DFT-r2SCAN run on Li2AuGe (F-43m, No. 216) finished: B0 = 72 GPa
DFT-r2SCAN run on GdCuGa (Pnma) finished: B0 = 81 GPa
DFT-PBE run on EuMoCN (R3m, No. 160) finished: B0 = 189 GPa
DFT-r2SCAN run on VRe5B3 (C222) finished: B0 = 380 GPa
r2SCAN+rVV10 run on LiHoF4 (Cmmm, No. 65) finished: B0 = 102 GPa
DFT-r2SCAN run on W3ReB4 (Amm2, No. 38) finished: B0 = 365 GPa
DFT-PBE run on hexagonal V2N finished: B0 = 267 GPa
DFT-r2SCAN run on YTiTaO6 (Cm, No. 8) finished: B0 = 144 GPa
DFT-r2SCAN run on KNaCd2P2 (Pnnm, No. 58) finished: B0 = 33 GPa
DFT-r2SCAN run on Ce2Cr4Al3C3 (C2/m) finished: B0 = 119 GPa
DFT-PBE run on rhombohedral YOF (R-3m) finished: B0 = 129 GPa
DFT-r2SCAN run on Ti3Sn (Pm-3n, No. 223), no spin finished: B0 = 123 GPa